C6H6 on CN-precovered Mo(110) (4.5 CN/nm²) (1.12 nm² cell) was studied in RPBE//rev-vdW-DF2 (remark: the same calculation in rev-vdW-DF2 missed its lab check on clean surfaces; the layer rearranges into a higher form than its reference, and a lower one may exist), where its adsorption energy (negative if bound) equals 0.08 eV and its change in adsorption energy from the clean surface (positive if weaker) equals 1.02 eV.
AlMeCl2 adsorbed on amorphous SiO2 with 4.1 OH per nm² (coverage 0.69 per nm², intact) was studied in rev-vdW-DF2//r2SCAN+rVV10 (remark: the same calculation in r2SCAN+rVV10 missed its lab check; one small patch, and a learned potential made the glass; counts from the monomer, though the vapour can be largely dimers; the surface is metastable, as it has a lower form), where its adsorption energy (negative if bound) equals -1.55 eV.